ordered TlBr0.5Cl0.5 (#123); MACE-MPA-0 (machine-learned potential); energy of mixing from TlBr and TlCl in the Fm-3m structure: 5.433 meV/atom